the reaction IrCp(CO)2* → IrCp(CO)* + CO* on Ir(211) precovered with 7.7 O per nm², 1.82 nm² cell by rev-vdW-DF2 (remark: this method missed its lab check on clean surfaces' barriers) => energy of the transition state relative to the gas-phase reactant -2.09 eV, energy of the transition state less that on the clean surface, both relative to the gas 2.73 eV
reaction Mo((CH3)3CN)2(N(CH3)2)2* → Mo((CH3)3CN)(N(CH3)2)2* + (CH3)3CN* on Mo(321) precovered with 3.0 N(CH3)2 per nm², 1.67 nm² cell by rev-vdW-DF2 (remark: this method missed its lab check on clean surfaces' barriers; the saddle has no imaginary mode on a rigid slab; any barrier to entering the layer is left out) => energy of the transition state relative to the gas-phase reactant 0.68 eV
decomposition of adsorbed Zn(C2H5)2 to adsorbed Zn(C2H5) and C2H5 over the rhodium (111) surface with 5.0 preadsorbed C2H5 per square nanometer, 1.01 nm² cell by RPBE//rev-vdW-DF2 (remark: the saddle has no imaginary mode on a rigid slab; getting through the layer probably has a higher barrier; the saddle is mainly another motion than the bond's breaking) => energy of the transition state relative to the gas-phase reactant 1.68 eV
the reaction HCOOH* → HCOO* + H* on Ru(10-15) precovered with 1.8 acac per nm², 1.69 nm² cell, acac: acetylacetonate by rev-vdW-DF2 (remark: this method missed its lab check on clean surfaces' barriers; the barrier may be far too high, as the path may not begin at the reactant's lowest pose; any barrier to entering the layer is left out) => energy of the transition state relative to the gas-phase reactant -1.12 eV
the reaction Al(CH3CH(CH2)CH3)3* → Al(CH3CH(CH2)CH3)2* + CH3CH(CH2)CH3* on Al-terminated RuAl(100) precovered with 6.2 CO per nm², 1.61 nm² cell by r²SCAN+rVV10//rev-vdW-DF2 (remark: the same calculation in rev-vdW-DF2 missed its lab check on clean surfaces' barriers; the barrier may be far too high, as the path may not begin at the reactant's lowest pose; the layer rearranges into a higher form than its reference, and a lower one may exist; any barrier to entering the layer is left out; only an estimate, as no saddle converged) => energy of the transition state relative to the gas-phase reactant -0.47 eV
reaction Cu(dmap)2* → Cu(dmap)* + dmap* on Al-terminated θ-CuAl2(001) precovered with 21.9 Cu per nm², 1.83 nm² cell, dmap: 1-dimethylamino-2-propoxide by RPBE//rev-vdW-DF2 (remark: the layer has a lower arrangement that the search missed; the saddle has no imaginary mode on a rigid slab; the layer rearranges into a lower form than its reference; the layer is metastable) => energy of the transition state relative to the gas-phase reactant -1.57 eV
Ni(iPr-amd)2(ads) → Ni(CH3CH(CH3)NC(CH3)NC(CH3)CH3)(iPr-amd)(ads) + H(ads) on CH3CH(CH2)CH3-precovered (1.8 per nm²) Al/Ni-terminated NiAl(110), 1.64 nm² cell, iPr-amd: N,N'-diisopropylacetamidinate by RPBE//rev-vdW-DF2 (remark: any barrier to entering the layer is left out) => energy of the transition state relative to the gas-phase reactant 3.51 eV
the reaction SiHCl3* → SiHCl2* + Cl* on Si-terminated tetragonal MoSi2(112) precovered with 2.4 (CH3)3CN per nm², 1.65 nm² cell by RPBE//rev-vdW-DF2 (remark: the barrier may be too low, as DFT didn't follow the whole path) => energy of the transition state relative to the gas-phase reactant 2.67 eV
reaction Ti(N(CH3)2)2Cl2* → Ti(N(CH3)2)Cl2* + N(CH3)2* on Si-terminated C54-TiSi2(111) precovered with 8.8 Cl per nm², 1.36 nm² cell by r²SCAN+rVV10//rev-vdW-DF2 (remark: the same calculation in rev-vdW-DF2 missed its lab check on clean surfaces' barriers; the surface itself rearranges; counts from the reactant's rearranged layer; the top may be too high, as its layer is in a higher form than the reactant's; the search may have missed a lower arrangement of the layer; may include a further rebuilding of the surface; DFT didn't follow the whole path) => energy of the transition state relative to the gas-phase reactant 3.50 eV
reaction NiCp(NO)* → Ni(Cp)* + NO* on Ni-terminated δ-Ni2Si(100) (axes b < a < c) precovered with 2.9 N(CH3)2 per nm², 1.05 nm² cell by rev-vdW-DF2 (remark: this method missed its lab check on clean surfaces' barriers; the barrier may be too high, as the path starts above the reactants' lowest state; the layer rearranges into a higher form than its reference, and a lower one may exist) => energy of the transition state relative to the gas-phase reactant -1.54 eV, energy of the transition state less that on the clean surface, both relative to the gas 0.79 eV
the reaction SiH2Cl2* → SiH2Cl* + Cl* on Si-terminated NbSi2(10-12) precovered with 3.9 N(CH3)2 per nm², 1.53 nm² cell by RPBE//rev-vdW-DF2 (remark: the barrier may be far too high, as the path may not begin at the reactant's lowest pose; the layer rearranges into a higher form than its reference, and a lower one may exist; getting through the layer probably has a higher barrier; the saddle is mainly another motion than the bond's breaking; further bonds break past the saddle) => energy of the transition state relative to the gas-phase reactant 1.48 eV
the reaction Si3H8* → SiH3SiHSiH3* + H* on Co/Si-terminated CoSi(100) precovered with 3.2 Me-amd per nm², 1.56 nm² cell, Me-amd: N,N'-dimethylacetamidinate by rev-vdW-DF2 (remark: this method missed its lab check on clean surfaces' barriers; the layer has a lower arrangement that the search missed; the barrier may be far too high, as the path may not begin at the reactant's lowest pose) => energy of the transition state relative to the gas-phase reactant 0.33 eV
reaction SiCl4* → SiCl3* + Cl* on Si-terminated tetragonal WSi2(112) precovered with 9.6 CO per nm², 1.24 nm² cell by RPBE//rev-vdW-DF2 (remark: the layer has a lower arrangement that the search missed; the barrier may be too high, as the path starts above the reactants' lowest state; the surface itself rearranges; counts from the reactant's rearranged layer; the top may be too high, as its layer is in a higher form than the reactant's; the search may have missed a lower arrangement of the layer; may include a further rebuilding of the surface; the layer is metastable; the barrier may be too low, as DFT didn't follow the whole path) => energy of the transition state relative to the gas-phase reactant 1.93 eV